DFT results

IrCo4Al5 [Cmmm], (010) surface, 10.1 Å film / r²SCAN / γ_surf: 2.45 J/m^2
YCo₄Sn₆ (001) [I4̄2m], 9.3 Å thick film / GGA-PBEsol / γ_surf: 1.18 J/m^2
Mg₂CdTe₃ (010) [Cc], 6.8 Å thick film / HSE / γ_surf: 0.32 J/m^2
BeHgZnTe₃ (010) [Imm2], 4.3 Å thick film / HSE / γ_surf: 0.18 J/m^2
RuCo6 [R-3], (10-11) surface, 8.3 Å film / HSE (remark: doubtful: it includes the strain energy of another functional's geometry) / γ_surf: 2.16 J/m^2
Co₂V₂O₇ (cobalt pyrovanadate) [C2/m], (110) surface, 9.8 Å thick film / BEEF-vdW (remark: doubtful: it includes the strain energy of another functional's geometry) / γ_surf: 0.36 J/m^2
MnGaSi (001) [I4/mmm], 9.2 Å thick film / HSE (remark: doubtful: it includes the strain energy of another functional's geometry) / γ_surf: 0.95 J/m^2
LaScO3 [P-6m2], (11-20) surface, 14.8 Å film / r²SCAN / γ_surf: 1.71 J/m^2
Bi₂Se₂Te (100) [Immm], 10.6 Å thick film / rev-vdW-DF2 (remark: doubtful: it includes the strain energy of another functional's geometry) / γ_surf: 0.51 J/m^2
InAl₂Sb₃ (010) [Cc], 6.7 Å thick film / HISS+SOC (remark: doubtful: it includes the strain energy of another functional's geometry) / γ_surf: 0.63 J/m^2
AgGaTe₂ (silver gallium telluride) [P2₁/c], (010) surface, 8.2 Å thick film / HSE / γ_surf: 0.19 J/m^2
V2MoO6 [P42/mnm], (100) surface, 9.3 Å film / GGA-PBEsol / γ_surf: 0.87 J/m^2
HfTa₅Mo₄ (101) [P4/mmm], 6.3 Å thick film / HSE (remark: doubtful: it includes the strain energy of another functional's geometry) / γ_surf: 3.09 J/m^2
Ag₂Zn₂Sn (101) [P4/mbm], 10.7 Å thick film / GGA-PBEsol / γ_surf: 0.81 J/m^2
MgIrCoAl (110) [F4̄3m], 8.4 Å thick film / GGA-PBEsol / γ_surf: 2.09 J/m^2
CuZrP₂ (100) [P4/nmm], 3.6 Å thick film / r²SCAN / γ_surf: 1.36 J/m^2
TaNbMoMn (110) [P4mm], 6.6 Å thick film / PET-OMat-S (machine-learned potential) / γ_surf: 2.53 J/m^2
Ti₅PtZn₂ (100) [I4/mmm], 9.5 Å thick film / MACE-MPA-0 (machine-learned potential) / γ_surf: 1.61 J/m^2
TaMo₁₀ (110) [C2/m], 8.3 Å thick film / r²SCAN / γ_surf: 3.34 J/m^2
CaAu₂Al (112̄0) [R3̄m], 6.7 Å thick film / rev-vdW-DF2 (remark: doubtful: it includes the strain energy of another functional's geometry) / γ_surf: 1.01 J/m^2
AgCdGaTe3 [Cm], (010) surface, 8.9 Å film / HSE / γ_surf: 0.19 J/m^2
Ag₂HgGeSe₄ (100) [I4̄2m], 14.7 Å thick film / r²SCAN / γ_surf: 0.40 J/m^2
Ti₂NbPd₈ (001) [C2/m], 12.0 Å thick film / optB88-vdW (remark: doubtful: it includes the strain energy of another functional's geometry) / γ_surf: 2.02 J/m^2
BaMgO₂ (100) [P4/nmm], 5.9 Å thick film / PBEsol+D3 (remark: doubtful: it includes the strain energy of another functional's geometry) / γ_surf: 1.21 J/m^2